Computed values

* monoclinic GaInAg2Te2Se2 [No. 5]: r²SCAN+rVV10 electron density-of-states effective mass 0.082 m_e, effective density of states in the conduction band at 300 K 5.9e+17 cm⁻³, energy difference between the first and second conduction bands 1.82 eV, hole effective mass 0.67 m_e, mh* (DOS) 1.1 m_e, effective density of states for holes at T = 300 K 3.1e+19 cm⁻³